Task: estimate the the study of a defect in HSE06 (with r2SCAN+rVV10's lattice and size correction) result for interstitial Si in CsPrSe2 [R-3m] (remark: 4f levels left out).
Answer: defect's donor level by HSE06, below the conduction-band bottom 0.70 eV and defect's deepest level by HSE06, from the nearer band edge 0.87 eV

Task: estimate the a hydrogen-like model (on r2SCAN+rVV10's band mass) result for a Tl-on-Se antisite defect (Tl_Se) in TlScZrSe5 [Cmcm] (remark: a hydrogen-like estimate).
Answer: defect's donor level by HSE06, below the conduction-band bottom 0.03 eV and defect's deepest level by HSE06, from the nearer band edge 0.03 eV

Q: What does a hydrogen-like model (on r2SCAN's band mass) give for In-site Sn (Sn_In) in calcium ferrite-type SrIn2O4 (remark: a hydrogen-like estimate)?
A: The defect's donor level by HSE06, below the conduction-band bottom is 0.02 eV and the defect's deepest level by HSE06, from the nearer band edge is 0.02 eV.

Task: estimate the the study of a defect in HSE06 (with r2SCAN's lattice and size correction) result for interstitial Li in DyNbO4 [I41/a] (remark: 4f levels left out).
Answer: defect's donor level by HSE06, below the conduction-band bottom 1.09 eV and defect's deepest level by HSE06, from the nearer band edge 1.09 eV

Q: What does the study of a defect in HSE06 (in r2SCAN's lattice) give for a Se-on-S antisite defect (Se_S) in ordered Sc2Se0.5S2.5 [C2/m]?
A: The defect's donor level by HSE06, below the conduction-band bottom is 0.68 eV and the defect's deepest level by HSE06, from the nearer band edge is 0.34 eV.

Task: estimate the the study of a defect in HSE06 (with r2SCAN+rVV10's lattice and size correction) result for V on Cd's site in Cd3Zn2TeSe4 [Imm2].
Answer: defect's donor level by HSE06, below the conduction-band bottom 0.87 eV and defect's deepest level by HSE06, from the nearer band edge 0.43 eV

Task: estimate the a hydrogen-like model (on r2SCAN's band mass) result for Cd-site In (In_Cd) in CdSiN2 [Pna2_1] (remark: a hydrogen-like estimate).
Answer: defect's donor level by HSE06, below the conduction-band bottom 0.04 eV and defect's deepest level by HSE06, from the nearer band edge 0.04 eV

Q: What does the study of a defect in HSE06 (with r2SCAN's lattice and size correction) give for interstitial Na in Cu2GaAlS4 [I-4]?
A: The defect's donor level by HSE06, below the conduction-band bottom is 0.61 eV, the defect's acceptor level by HSE06, above the valence-band top is 2.10 eV and the defect's deepest level by HSE06, from the nearer band edge is 0.61 eV.

Q: What does the study of a defect in HSE06 (with r2SCAN's lattice and size correction) give for Ti-site vanadium in BaTi6O13 [P-1]?
A: The defect's donor level by HSE06, below the conduction-band bottom is 1.99 eV, the defect's acceptor level by HSE06, above the valence-band top is 3.11 eV and the defect's deepest level by HSE06, from the nearer band edge is 1.99 eV.

Task: estimate the a hydrogen-like model (on r2SCAN's band mass) result for Zn-site Ga (Ga_Zn) in Cd2ZnTe2Se [Cmc2_1] (remark: a hydrogen-like estimate).
Answer: defect's donor level by HSE06, below the conduction-band bottom 0.01 eV and defect's deepest level by HSE06, from the nearer band edge 0.01 eV

Q: What does a hydrogen-like model (on r2SCAN's band mass) give for a Ba interstitial (Ba_i) in ordered Ba0.5Sr0.5TiO3 [I4mm] (remark: a hydrogen-like estimate)?
A: The defect's donor level by HSE06, below the conduction-band bottom is 0.00 eV and the defect's deepest level by HSE06, from the nearer band edge is 0.00 eV.

Q: What does a hydrogen-like model (on r2SCAN's band mass) give for W on Bi's site in Bi2O2S [Pnnm] (remark: a hydrogen-like estimate)?
A: The defect's donor level by HSE06, below the conduction-band bottom is 0.00 eV.

Task: estimate the a hydrogen-like model (on r2SCAN's band mass) result for a Hg interstitial (Hg_i) in CuHg2BSe4 [I-4] (remark: a hydrogen-like estimate).
Answer: defect's donor level by HSE06, below the conduction-band bottom 0.00 eV and defect's deepest level by HSE06, from the nearer band edge 0.01 eV

Task: estimate the the study of a defect in HSE06 (with r2SCAN+rVV10's lattice and size correction) result for Cl at an interstitial site (Cl_i) in wurtzite-stannite Ag2HgSnS4.
Answer: defect's donor level by HSE06, below the conduction-band bottom 0.40 eV, defect's acceptor level by HSE06, above the valence-band top 0.70 eV and defect's deepest level by HSE06, from the nearer band edge 0.40 eV

Task: estimate the the study of a defect in HSE06 (with r2SCAN+rVV10's lattice and size correction) result for Co at an interstitial site (Co_i) in monoclinic GaTe [C2/m].
Answer: defect's donor level by HSE06, below the conduction-band bottom 0.67 eV, defect's acceptor level by HSE06, above the valence-band top 1.54 eV and defect's deepest level by HSE06, from the nearer band edge 0.67 eV

Task: estimate the the study of a defect in HSE06 (with r2SCAN's lattice and size correction) result for Y-site Hf (Hf_Y) in α-Y2Si2O7 [P-1].
Answer: defect's donor level by HSE06, below the conduction-band bottom 1.25 eV, defect's acceptor level by HSE06, above the valence-band top 5.30 eV and defect's deepest level by HSE06, from the nearer band edge 1.25 eV